First-principles data

Calculations on CuGdO$_2$ in R-3m, #166 with HLE16 yield a largest local spin magnetic moment μ$_{spin}$ of 6.610 Bohr magnetons.

With DFT-r2SCAN, we obtain for TiVSi4 in C2/m a lattice constant a of 13.20 angstrom, a b of 3.460 angstrom, a unit-cell parameter c of 7.086 angstrom, a density of 4.332 g/cm^3, a mean nearest-neighbor separation of 2.457 angstrom and a conventional-cell β of 90.01 deg.

Calculations on a 2D sheet of Pt$_2$SSe$_2$Te in P2$_1$, #4 (1-layer-thick film) with rVV10 yield a theoretical band gap of 1.4 eV.

With DFT-r2SCAN, we obtain for a neutral iridium vacancy in BiCa$_5$Ir$_2$ in Fmmm, #69 (32-site supercell) an electronic density of states near the Fermi level (within about 0.4 eV) of 0.441 states/eV per atom.

With DFT-HSE06, we obtain for a strontium substitutional on barium in BaCoOS in P2$_1$/m, #11 (site fraction 1/8) a lattice constant a of 3.978 angstrom, a b of 6.070 angstrom, a unit-cell parameter c of 6.677 angstrom, a ⟨d⟩ from the doped site to its 4 NNs of 2.789 angstrom and a relative variation of the volume per atom of -1.248 %.

Calculations on Si2CGe in Pmc21 with PET-MAD-S 1.6 (machine-learned potential) yield an average volume per atom of 15 Å^3/atom.

With DFT-PBEsol, we obtain for C$_5$Nb$_2$TaV$_2$ in C2/m, #12 a lowest zone-center optical phonon frequency (negative if imaginary) of 132.3 cm⁻¹.

Calculations on the (001) surface of Sr2Pd in Pnma (4.8 Å film) with DFT-r2SCAN yield a specific surface energy of 0.3 J/m2.

With DFT-HSE06, we obtain for the (11-20) facet of RbSTl in P3m1, #156 (thickness t = 4.3 Å) an EA of 1.5 eV.

Calculations on RbVOBr4 in C2 with TPSSh (remark: doubtful) yield a theoretical widest band gap in the vicinity of the Fermi level of 1.597 eV.

With DFT-PBEsol, we obtain for the (100) facet of Cu$_3$Pt$_4$Sn in I4/mmm, #139 (thickness t = 6.0 Å) an electronic density of states near the Fermi level (within about 0.2 eV) of 0.667 states/eV per atom.

Calculations on a 2D sheet of I$_2$Sn in C2/m, #12 (2-layer-thick film) with DFT-r2SCAN yield a theoretical band gap of 2.3 eV. When bulk I2Sn (C2/m) is measured, the band gap is 2.4 eV.

Calculations on the (010) facet of Mg$_2$ScSn$_3$ in Cmmm, #65 (thickness t = 21.4 Å) with DFT-HSE06 yield an electronic density of states near the Fermi level (within about 0.2 eV) of 0.399 states/eV per atom.

Calculations on the (010) facet of La$_6$PtZn$_5$ in Cmmm, #65 (thickness t = 7.8 Å) with DFT-HSE06 (remark: doubtful: it includes the strain energy of another functional's geometry) yield a specific surface energy of 0.9 J/m2.

Calculations on a hafnium substitutional on strontium in O$_3$SnSr in Imma, #74 (site fraction 1/8) with DFT-HSE06 (remark: doubtful: it includes the strain energy of another functional's geometry) yield a substitutional energy of 2.5 eV.

Calculations on the (100) facet of tetragonal BCr$_2$ (thickness t = 5.1 Å) with DFT-PBEsol yield a specific surface energy of 4.6 J/m2.

With r2SCAN+rVV10, we obtain for Pb$_3$Se$_4$Sn in C2/m, #12 an average volume per atom of 28 Å^3/atom.

With DSH, we obtain for a zinc substitutional on iron in Al$_2$Fe$_2$Ir$_2$TiZr in P-4m2, #115 (site fraction 1/8) a theoretical widest band gap in the vicinity of the Fermi level of 1.430 eV and a theoretical gap between the highest occupied and lowest unoccupied levels of 1.430 eV.

With PET-MAD-S 1.6 (machine-learned potential), we obtain for a neutral aluminum-on-silicon antisite in Al$_2$ScSi in I-4m2, #119 (36-atom host supercell, chemical potentials taken from the elemental phases) a formation enthalpy of 0.0 eV.

Calculations on an yttrium substitutional on strontium in AsPd$_2$PtSr in C2/m, #12 (site fraction 1/6) with r2SCAN+SOC (remark: doubtful: it includes the strain energy of another functional's geometry) yield a substitutional energy of -0.7 eV.

Calculations on the (100) facet of NbO$_4$Ru in P-42$_1$m, #113 (thickness t = 9.6 Å) with HISS yield an ionization potential (IP) of 7.1 eV.

With r2SCAN+rVV10, we obtain for a silicon substitutional on selenium in 1T-Se$_2$Ti (site fraction 1/18) a substitutional energy of 3.5 eV.

Calculations on Re substituting for Bi in La2BiO2 in I4/mmm (1 in 5) with DFT-HSE06 yield a substitutional energy of 5.3 eV.

With SCAN+rVV10, we obtain for the (110) surface of PdNi3B2 in Fmm2 (7.5 Å film) (remark: doubtful: it includes the strain energy of another functional's geometry) a specific surface energy of 2.3 J/m2.

With SevenNet-l3i5 (machine-learned potential), we obtain for an antimony substitutional on scandium (site 1 of 2) in S$_3$Sc$_2$ in Fddd, #70 (site fraction 1/16) a substitutional energy of 4.6 eV.

Calculations on a neutral lanthanum vacancy in Al$_2$La$_6$O in Fm-3m, #225 (36-atom host supercell, chemical potentials taken from the elemental phases) with MACE-MPA-0 (machine-learned potential) yield a formation enthalpy of 0.9 eV.

With DFT-PBEsol, we obtain for a neutral europium self-interstitial in EuO$_2$Rb in R-3m, #166 (28-atom host supercell, chemical potentials taken from the elemental phases) a formation enthalpy of 0.1 eV.

Calculations on a neutral Mg vacancy (10-fold site) in Mg9LaSc2 in C2/m (36-atom cell) with AM05 yield an electronic density of states near the Fermi level (within about 0.4 eV) of 0.950 states/eV per atom.

With B3PW91, we obtain for a selenium substitutional on tellurium (6-fold site) in sulphotsumoite (Bi$_3$STe$_2$) (x_Se = 6.25%) (remark: doubtful) a theoretical widest band gap in the vicinity of the Fermi level of 0.385 eV and a theoretical gap between the highest occupied and lowest unoccupied levels of 0.385 eV.

Calculations on the (010) facet of BeTe$_2$Zn in Pmc2$_1$, #26 (thickness t = 21.4 Å) with r2SCAN+rVV10 yield an ionization potential (IP) of 5.3 eV.

Calculations on a cadmium substitutional on gallium in Al$_3$As$_2$GaSb$_2$ in P3m1, #156 (site fraction 1/4) with DFT-PBEsol yield a substitutional energy of 0.5 eV.

With DFT-PBEsol, we obtain for the (10-10) surface of Ca3IrAl3Si2 in P-62m (5.9 Å film) a specific surface energy of 1.3 J/m2.